Compound	Space group	Functional	per-axis rms displacement of Ca atoms from equilibrium at 298 K [angstrom]	per-axis rms displacement of Ce atoms from equilibrium at 298 K [angstrom]	per-axis rms displacement of Zr atoms from equilibrium at 298 K [angstrom]	per-axis rms displacement of N atoms from equilibrium at 298 K [angstrom]
Ca3Ce2ZrN6	C2/m	DFT-r2SCAN	0.075	0.060	0.066	0.079